According to transition-state theory on HSE06-D3(BJ)//r2SCAN+rVV10, the reaction Ru(tmm)(CO)3 → Ru(tmm)(CO)2* + CO (Ru(tmm)(CO)3 = tricarbonyl(trimethylenemethane)ruthenium) at a full inhibitor layer of (3-aminopropyl)triethoxysilane (bound by APTES + H* → SiC7H18NO2* + C2H6O; 1.4 per nm²), less one molecule per cell, on amorphous SiO2 with 4.1 OH per nm² (1.45 nm² cell, gas at 10 Pa) (remark: not checked against measurements; one patch of a glass that a learned potential made; the slab has a lower form; with estimated vibrations) has a log10 of the surface reaction rate constant relative to the adsorbed state, k in s⁻¹, T = 250 °C of -6.0.

According to transition-state theory on rev-vdW-DF2//r2SCAN+rVV10, the reaction HfCl4 → HfCl3* + Cl* at a full inhibitor layer of methanesulfonic acid (bound by MeSO3H + OH* → CH3SO3* + H2O; 4.2 per nm²), less one molecule per cell, on a-HfO2 slab with 6.7 surface OH per nm² (surface cell area 1.19 nm², p = 10 Pa) (remark: not checked against measurements; one patch of a glass that a learned potential made; the reference layer relaxed to a lower form; with estimated vibrations) has a log10 of the surface reaction rate constant relative to the adsorbed state, k in s⁻¹, T = 250 °C of 3.1.

At the transition-state theory on rev-vdW-DF2//r2SCAN+rVV10 level, the reaction Ru(tmm)(CO)3 → Ru(tmm)(CO)2* + CO (Ru(tmm)(CO)3 = tricarbonyl(trimethylenemethane)ruthenium) at a full inhibitor layer of 1,2,4-triazole (bound by triazole + NH2* → C2H2N3* + NH3; 3.4 per nm²), less one molecule per cell, on a-Si3N4 with 4.3 NH2/nm² and 4.3 NH/nm² (surface cell area 1.16 nm², p = 10 Pa) (remark: not checked against measurements; its edge-sharing tetrahedra may be unusually reactive; one patch of a glass that a learned potential made; the slab has a lower form; with estimated vibrations) shows a log10 of the surface reaction rate constant relative to the adsorbed state, k in s⁻¹, T = 250 °C of -5.9.

At the transition-state theory on optB88-vdW//r2SCAN+rVV10 level, the reaction [C11H19O2]* + Hf(NMe2)4 → NMe2* + [C11H19O2]Hf(NMe2)3* (Hf(NMe2)4 = tetrakis(dimethylamido)hafnium) at a full inhibitor layer of 2,2,6,6-tetramethyl-3,5-heptanedione (enol) (bound by Hthd → C11H19O2* + ½ H2; 1.9 per nm²) on clean ruthenium (0001) surface (surface cell area 1.57 nm², p = 10 Pa) (remark: not checked against measurements; from a constrained structure, not a true saddle; with estimated vibrations) shows a log10 of the surface reaction rate constant relative to the adsorbed state, k in s⁻¹, T = 250 °C of -24.6.

At the transition-state theory on rev-vdW-DF2//r2SCAN+rVV10 level, the reaction Mo(C6H6)2 → Mo(C6H6)* + C6H6 at a full inhibitor layer of bis(dimethylamino)dimethylsilane (bound by SiMe2(NMe2)2 + H* → SiC4H12N* + C2H7N; 1.8 per nm²) on a-Al2O3 slab with 7.2 surface OH per nm² (surface cell area 1.11 nm², p = 10 Pa) (remark: not checked against measurements; from a constrained structure, not a true saddle; one patch of a glass that a learned potential made; the slab has a lower form; with estimated vibrations) shows a log10 of the surface reaction rate constant relative to the adsorbed state, k in s⁻¹, T = 250 °C of -2.6.

At the transition-state theory on rev-vdW-DF2//r2SCAN+rVV10 level, the reaction toluidine → C7H8N* + H* (by N-H scission; toluidine = p-toluidine) on clean tungsten (110) surface (surface cell area 1.13 nm², p = 10 Pa) (remark: this method missed its lab check on sticking probabilities; with estimated vibrations) shows a log10 of the surface reaction rate constant relative to the adsorbed state, k in s⁻¹, T = 250 °C of 5.5.

According to transition-state theory on rev-vdW-DF2//r2SCAN+rVV10, the reaction Ru(tmm)(CO)3 → Ru(tmm)(CO)2* + CO* (Ru(tmm)(CO)3 = tricarbonyl(trimethylenemethane)ruthenium) at a full inhibitor layer of benzenethiol (bound by PhSH → C6H5S* + ½ H2; 5.4 per nm²), less one molecule per cell, on clean copper (111) surface (surface cell area 1.48 nm², p = 10 Pa) (remark: not checked against measurements; a higher saddle may lie on the way; a lower path may exist; the inhibitors move aside, over an unknown barrier; with estimated vibrations) has a log10 of the surface reaction rate constant relative to the adsorbed state, k in s⁻¹, T = 250 °C of -24.7.